First-principles data

At the HSE06@PBE level, the (010) surface of InGaAlP3 (Imm2) (8.0 Å film) shows an electron affinity of 3.83 eV.